Cu6TeS2Se3 (P3m1) by PBE+D3(BJ) (remark: doubtful: it includes the strain energy of another functional's geometry) → formation energy referenced to the P3m1 phases of Cu2SSe and Cu2TeSe 17.71 meV atom⁻¹